{"compound": "monoclinic ZrO2", "system": "platinum substituting for zirconium, charge -2, atom: Zr with 7 O at 1.96 to 2.30 Å, 4.1 Å from the defect", "method": "r²SCAN ΔSCF", "remark": "such values missed their lab check, which had only other elements", "core-level Zr 3d binding-energy shift (relative to the perfect crystal) [eV]": -0.67, "initial-state part of the Zr 3d shift (relative to the perfect crystal) [eV]": -0.64, "final-state (screening) part of the Zr 3d shift (relative to the perfect crystal) [eV]": -0.03}